DFT results

r2SCAN predicts that orthorhombic La2O2(CN2) (lanthanum dioxymonocyanamide) in #64 has a density of 5.61 g/cm3, an energy relative to competing phases of -65 meV per atom and an energy of cohesion of 6.72 eV per atom.
r2SCAN predicts that orthorhombic HfNiB2 in #63 has a density of 10.71 g/cm3, an energy relative to competing phases of 46 meV per atom, an energy of cohesion of 6.65 eV per atom and a density of states at the Fermi level of 0.25 per eV per atom.
r2SCAN gives monoclinic Zn21NiIn2Te24 in #6 a density of 5.65 g/cm3, an energy relative to competing phases of 31 meV per atom and an energy of cohesion of 2.49 eV per atom.
r2SCAN predicts that hexagonal LiFeIr3Al in #174 has a density of 13.75 g/cm3, an energy relative to competing phases of 189 meV per atom, an energy of cohesion of 5.54 eV per atom and a density of states at the Fermi level of 0.48 per eV per atom.
r2SCAN gives Zr3Al2Ge in Cmcm a density of 5.68 g/cm3, an energy relative to competing phases of 34 meV per atom, an energy of cohesion of 5.37 eV per atom and a density of states at the Fermi level of 0.52 per eV per atom.
r2SCAN gives hexagonal W4Pd2C3 in #194 a density of 15.00 g/cm3, an energy relative to competing phases of 44 meV per atom, an energy of cohesion of 7.09 eV per atom and a density of states at the Fermi level of 0.49 per eV per atom.
r2SCAN+rVV10 predicts that trigonal PbGa3Te3I2 in #156 has a density of 5.77 g/cm3, an energy relative to competing phases of 33 meV per atom and an energy of cohesion of 3.00 eV per atom.
r2SCAN gives MgZnAl4As4Te2 in Pmn21 a density of 4.10 g/cm3, an energy relative to competing phases of 62 meV per atom and an energy of cohesion of 3.42 eV per atom.
r2SCAN gives hexagonal Sr2CuGa2P3 in #187 a density of 4.47 g/cm3, an energy relative to competing phases of 18 meV per atom and an energy of cohesion of 3.76 eV per atom.
rev-vdW-DF2 predicts that trigonal Bi2S3 (bismuth sulfide) in #165 has a density of 6.22 g/cm3 and an energy relative to competing phases of 32 meV per atom. Experiment gives Bi2S3 (bismuthinite, Pnma) a density of 6.78 g/cm³.
PBEsol gives TaAlGe in Cmcm a density of 9.68 g/cm3, an energy relative to competing phases of 138 meV per atom and a density of states at the Fermi level of 0.28 per eV per atom.
r2SCAN gives orthorhombic GeV2O5 in #63 a density of 4.80 g/cm3, an energy relative to competing phases of 55 meV per atom and an energy of cohesion of 5.72 eV per atom.
r2SCAN gives monoclinic Mg2InIrTeO8 in #5 a density of 6.50 g/cm3, an energy relative to competing phases of 116 meV per atom and an energy of cohesion of 4.65 eV per atom.
r2SCAN gives rhombohedral Ti2Sn2N in #166 a density of 6.96 g/cm3, an energy of cohesion of 4.93 eV per atom and a density of states at the Fermi level of 0.675 per eV per atom.
r2SCAN predicts that Nb2MoCN2 in Pmm2 has a density of 8.33 g/cm3, an energy relative to competing phases of 24 meV per atom, an energy of cohesion of 6.87 eV per atom and a density of states at the Fermi level of 0.12 per eV per atom.
r2SCAN+rVV10 gives tetragonal Ta4AgSe2 in #115 a density of 12.12 g/cm3, an energy of cohesion of 6.26 eV per atom and a density of states at the Fermi level of 0.508 per eV per atom.
r2SCAN-L gives NiAs-type PtBi in P63/mmc a density of 14.23 g/cm3 and a density of states at the Fermi level of 0.48 per eV per atom.
r2SCAN+rVV10 gives rhombohedral Lu2Zr3S9 in #166 a density of 4.62 g/cm3, an energy relative to competing phases of 31 meV per atom and an energy of cohesion of 5.85 eV per atom.
r2SCAN predicts that Cu2SeS in Pna21 has a density of 5.31 g/cm3, an energy relative to competing phases of 35 meV per atom, an energy of cohesion of 3.53 eV per atom and a density of states at the Fermi level of 0.72 per eV per atom.
r2SCAN+rVV10 gives hexagonal Ni2SnSb in #187 a density of 8.85 g/cm3, an energy relative to competing phases of -10 meV per atom, an energy of cohesion of 4.30 eV per atom and a density of states at the Fermi level of 0.48 per eV per atom.
r2SCAN gives K4Ba10CuNb15O50 in P2/m a density of 5.15 g/cm3, an energy relative to competing phases of 27 meV per atom and an energy of cohesion of 6.33 eV per atom.
r2SCAN gives Bi2Zr5O13 in P21/c a density of 6.85 g/cm3 and an energy of cohesion of 6.59 eV per atom.
r2SCAN+U predicts that Mn2CrSbO6 in P21/c has a density of 5.92 g/cm3 and an energy relative to competing phases of 31 meV per atom.
r2SCAN gives TiFeCo2 in P4/mmm a density of 7.42 g/cm3, an energy relative to competing phases of 15 meV per atom, an energy of cohesion of 5.00 eV per atom and a density of states at the Fermi level of 0.35 per eV per atom.